First-principles data

Crystal, Symmetry, Theory, Remark, Mixing energy relative to NbMo2Ir and NbMo2Rh in the Ama2 structure [meV/atom]
Nb2Mo4IrRh, Pm, HSE06, doubtful: it includes the strain energy of another functional's geometry, -2.165